MgCd3Te2Se2 (Pm) / PET-OMAD-S (machine-learned potential) (remark: without LO-TO splitting) / highest phonon wavenumber at q = 0 (without LO–TO splitting): 284 cm^-1
WTi3CN3 (P3m1), +1.5% uniaxial strain along [11-20] / PW91 / theoretical E_g: 0.00 eV
AlGaSb2 (P3m1) / vdW-DF / volume: 32.0 Å^3/atom
AlGa3P4 (P-4m2) / PBEsol / calculated density: 3.700 g/cm³ / average nearest-neighbor distance ⟨d_NN⟩: 2.358 angstrom / unit-cell parameter a: 3.853 angstrom / unit cell dimension c: 10.88 angstrom / mean distance d_avg of the 4 nearest atoms from the P site: 2.358 angstrom
TaSnPt2S8 (P2/m) / r2SCAN+D3(BJ) / electronic DOS in a window of about ±0.4 eV centered on the Fermi energy: 0.470 states/eV per atom
SbFeO3 (R3c) / PBE+U / orientationally averaged effective hole mass (harmonic average): 1.727 m_e / largest on-site spin moment: 4.170 μ_B
CaFCl (P4/nmm), +1.5% biaxial (001) strain at constant perpendicular cell length / optB88-vdW / effective mass of electrons: 0.81 m_e
GeSe (germanium(II) selenide), atomically thin sheet, +0.75% uniaxial strain along the shortest lattice vector / LDA / strain energy: 0.310 meV atom⁻¹ / uniaxial membrane stress (negative in compression): 0.326 N/m